{"formula": "low-density a-InGaZnO₄ (ρ = 5.24 g/cm³)", "case": "Zn atom (bonded to 3 O; to 4 O without the defect; 3.29 Å from the defect) at interstitial H (charge -1; as H on metal; nearest metals In at 1.9 Å, In at 2.1 Å, Ga at 3.1 Å, Zn at 3.3 Å and Zn at 3.5 Å)", "xc": "DFT-r2SCAN", "remark": "not checked against measurements; a learned potential made the glass; usually not the lowest form at this charge; without the cell's charged background, about 0.2 eV higher per unit of positive charge; with the core hole its sign may differ", "initial-state Zn 1s binding energy relative to the average for zinc in the defect-free film [eV]": 0.06, "initial-state Zn 1s core-level shift (CLS) from the same atom's binding energy in the pristine structure [eV]": 0.17}